crystal; symmetry; theory; result
Pd2Au8Sn; C2/m; r2SCAN meta-GGA; "Sn 5p electron count per atom (filled states) 2.8; centre of gravity of the occupied Sn 5p states with respect to the Fermi energy -4.55 eV"
La2Ag2Al; C2/m, monoclinic; r2SCAN meta-GGA; "Al 3p electron count per atom (filled states) 2.4; centre of gravity of the occupied Al 3p states with respect to the Fermi energy -1.90 eV"